## copper (110) (clean starting surface, added chlorine coverage 16.7 nm⁻²), recoil ejection of Cl from the surface, Cl sitting 2.61 Å below the top atom, 2-fold coordinated to substrate Cu, one run after a 5.866 eV kick straight out along the normal, lateral cell area 0.72 nm², 0 K
r²SCAN molecular dynamics results
displacement of Cl along the outward surface normal after 77.76 fs: 3.57 Å
displacement of Cl along the outward surface normal after 91.66 fs: 4.02 Å
displacement of Cl along the outward surface normal after 110.13 fs: 4.55 Å
displacement of Cl along the outward surface normal after 130.1 fs: 5.09 Å
displacement of Cl along the outward surface normal after 147.74 fs: 5.53 Å